First-principles data

When N_O in low-density a-InGaZnO4 (5.53 g/cm³) (4-fold O site, pre-defect In–O distances 2.13/2.16/2.22/2.34 Å) is calculated with HSE06 (remark: a learned potential made the glass; not checked against measurements, and a related check on crystals missed; a single hole may be bound too weakly; one site in one model), the effective U parameter (correlation energy) is -0.10 eV.